First-principles data

Sr2Pt7Ga12 (P-6), interstitial Ar | r2SCAN meta-GGA (remark: with the framework broken) | binding energy of one added Ar atom -3.55 eV